Simulation summary

3C-silicon carbide in F-43m, No. 216, C_i, total magnetic moment 1 μB for q = +1 and 2 μB for q = 0
functional: r²SCAN
remark: the spin is unsure; the carrier changes its orbital on the way; such barriers missed their lab check, and real ones can be far lower
classical activation energy for electron capture at charge +1, from the CC diagram: 0.00 eV
Marcus electron-capture barrier, q = +1: 0.00 eV
nonradiative hole capture barrier in the Marcus approximation, charge state 0 before capture: 0.42 eV

zinc-blende SiGe, nearest-neighbor P_Si–V_Si pair, ordered alloy, total magnetic moment 2 μB for q = -1 and 1 μB for q = -2
functional: DD-r²SCAN
remark: the same atoms are lower as another defect; the spin is unsure; from an extrapolated curve; such barriers missed their lab check, and real ones can be far lower
classical activation energy for electron capture at charge -1, from the CC diagram: 0.02 eV
classical hole trapping barrier from configuration-coordinate potential energy curves, defect charge -2 before capture: 0.87 eV

magnesium oxide (MgO), Co_Mg, total magnetization (μB): 2 for q = +1, 3 for q = 0, metastable minimum for q = +1
functional: DD-r²SCAN
remark: a lower electronic state was found; the carrier changes its orbital on the way; from an extrapolated curve; such barriers missed their lab check, and real ones can be far lower
classical hole trapping barrier from configuration-coordinate potential energy curves, defect charge 0 before capture: 0.06 eV

aluminum nitride (AlN), nearest-neighbor Si_Al–V_Al pair, total magnetic moment 2 μB for q = 0 and 1 μB for q = -1
functional: DD-r²SCAN
remark: from an extrapolated curve; such barriers missed their lab check, and real ones can be far lower
classical hole trapping barrier from configuration-coordinate potential energy curves, defect charge -1 before capture: 1.37 eV

alpha-Al2O3 in R-3c, interstitial Fe, net spin 1 μB at charge +3 and 0 μB at charge +2
functional: HISS
remark: the spin is unsure; such barriers missed their lab check, and real ones can be far lower
classical hole trapping barrier from configuration-coordinate potential energy curves, defect charge +2 before capture: 0.28 eV
nonradiative hole capture barrier in the Marcus approximation, charge state +2 before capture: 0.26 eV

β-Ga2O3 in C2/m, Sb on Ga's site, on the Ga site with 6 O neighbours at a mean 2.00 Å, net spin 0 μB at charge +2 and 1 μB at charge +1
functional: HSE
remark: one charge is never the lowest (negative U); the host also self-traps holes; such barriers missed their lab check, and real ones can be far lower
classical hole trapping barrier from configuration-coordinate potential energy curves, defect charge +1 before capture: 1.05 eV

monoclinic zirconia in P21/c, No. 14, Tc_Zr, total magnetic moment 3 μB for q = 0 and 2 μB for q = -1
functional: DD-r²SCAN
remark: from an extrapolated curve; such barriers missed their lab check, and real ones can be far lower
classical activation energy for electron capture at charge 0, from the CC diagram: 0.21 eV

hexagonal La2O3 in P-3m1, C on O's site, net spin 0 μB at charge +6 and 1 μB at charge +5, in a metastable form at charge +6
functional: HSE
remark: one charge is never the lowest (negative U); an unsure charge correction; the host also self-traps holes; such barriers missed their lab check, and real ones can be far lower
classical hole trapping barrier from configuration-coordinate potential energy curves, defect charge +5 before capture: 0.06 eV
nonradiative hole capture barrier in the Marcus approximation, charge state +5 before capture: 0.15 eV

HZO (HfZrO4) in Pc, No. 7, C_O, O site, CN = 2 Hf + 2 Zr, ⟨d⟩ = 2.19 Å, M = 1 μB (q = +5) and 0 μB (q = +4)
functional: HSE
remark: it has rearranged away from the named sites; one charge is never the lowest (negative U); an unsure charge correction; a lower structure may be missing; from an extrapolated curve; such barriers missed their lab check, and real ones can be far lower
classical activation energy for electron capture at charge +5, from the CC diagram: 1.16 eV

α-quartz silica, nearest-neighbor Zr_Si–Zr_Si pair, total magnetization (μB): 0 for q = 0, 1 for q = -1, metastable minimum for q = -1
functional: DD-r²SCAN
remark: the same atoms are lower as another defect; the pair isn't bound at some charges; one vibration describes it poorly; such barriers missed their lab check, and real ones can be far lower
classical activation energy for electron capture at charge 0, from the CC diagram: 0.00 eV
Marcus electron-capture barrier, q = 0: 0.00 eV

monoclinic hafnium oxide in P21/c, No. 14, nearest-neighbor W_Hf–V_O pair, O site with Hf coordination number 3 and average bond distance 2.08 Å, supercell moment 3 μB for charge -1, 2 μB for charge -2
functional: r²SCAN
remark: the spin is unsure; the carrier changes its orbital on the way; from an extrapolated curve; such barriers missed their lab check, and real ones can be far lower
classical activation energy for electron capture at charge -1, from the CC diagram: 0.03 eV

zinc-blende boron arsenide, As_B, total magnetic moment 1 μB for q = +1 and 0 μB for q = 0
functional: r²SCAN
remark: from an extrapolated curve; such barriers missed their lab check, and real ones can be far lower
classical activation energy for electron capture at charge +1, from the CC diagram: 1.36 eV

bixbyite indium oxide, N_i, total magnetization (μB): 1 for q = +4, 0 for q = +3, metastable minimum for q = +3
functional: DD-r²SCAN
remark: the same atoms are lower as another defect; the carrier changes its orbital on the way; the host also self-traps holes; from an extrapolated curve; such barriers missed their lab check, and real ones can be far lower
classical hole trapping barrier from configuration-coordinate potential energy curves, defect charge +3 before capture: 0.12 eV

gallium nitride (GaN), nearest-neighbor H_i–N_i pair, total magnetic moment 0 μB for q = +2 and 1 μB for q = +1
functional: HISS
remark: the pair isn't bound at some charges; such barriers missed their lab check, and real ones can be far lower
classical activation energy for electron capture at charge +2, from the CC diagram: 1.39 eV
Marcus electron-capture barrier, q = +2: 1.56 eV
classical hole trapping barrier from configuration-coordinate potential energy curves, defect charge +1 before capture: 0.17 eV
nonradiative hole capture barrier in the Marcus approximation, charge state +1 before capture: 0.17 eV

rutile titanium dioxide in P42/mnm, No. 136, Ni_Ti, total magnetic moment 1 μB for q = +1 and 0 μB for q = 0
functional: HISS
remark: one charge is never the lowest (negative U); the spin is unsure; the same atoms are lower as another defect; a lower electronic state was found; depends on the cell's size; the host also self-traps holes; from an extrapolated curve; such barriers missed their lab check, and real ones can be far lower
classical hole trapping barrier from configuration-coordinate potential energy curves, defect charge 0 before capture: 0.04 eV
nonradiative hole capture barrier in the Marcus approximation, charge state 0 before capture: 0.03 eV

IGZO (InGaZnO4) in P2/m, No. 10, nearest-neighbor Li_Zn–F_i pair, cation-ordered structure, total magnetic moment 1 μB for q = -1 and 0 μB for q = -2
functional: HSE
remark: the pair isn't bound at some charges; such barriers missed their lab check, and real ones can be far lower
classical activation energy for electron capture at charge -1, from the CC diagram: 0.00 eV
Marcus electron-capture barrier, q = -1: 0.01 eV
nonradiative hole capture barrier in the Marcus approximation, charge state -2 before capture: 0.01 eV

rutile SnO2 in P42/mnm, Cd on Sn's site, net spin 1 μB at charge -1 and 0 μB at charge -2
functional: HISS
remark: the carrier changes its orbital on the way; such barriers missed their lab check, and real ones can be far lower
classical activation energy for electron capture at charge -1, from the CC diagram: 0.11 eV
Marcus electron-capture barrier, q = -1: 0.22 eV
nonradiative hole capture barrier in the Marcus approximation, charge state -2 before capture: 0.10 eV

silicon (Si), nearest-neighbor Te_Si–C_i pair, total magnetic moment 1 μB for q = +1 and 0 μB for q = 0
functional: r²SCAN
remark: such barriers missed their lab check, and real ones can be far lower
classical activation energy for electron capture at charge +1, from the CC diagram: 0.72 eV
Marcus electron-capture barrier, q = +1: 0.36 eV
nonradiative hole capture barrier in the Marcus approximation, charge state 0 before capture: 0.24 eV

rhombohedral lanthanum aluminate in R-3c, No. 167, Ni_Al, total magnetic moment 0 μB for q = +1 and 1 μB for q = 0
functional: DD-r²SCAN
remark: such barriers missed their lab check, and real ones can be far lower
classical hole trapping barrier from configuration-coordinate potential energy curves, defect charge 0 before capture: 0.02 eV
nonradiative hole capture barrier in the Marcus approximation, charge state 0 before capture: 0.01 eV

cadmium telluride (CdTe), Ru_Cd, total magnetization (μB): 3 for q = +1, 4 for q = 0, metastable minimum for q = +1
functional: r²SCAN
remark: a lower electronic state was found; such barriers missed their lab check, and real ones can be far lower
classical activation energy for electron capture at charge +1, from the CC diagram: 0.56 eV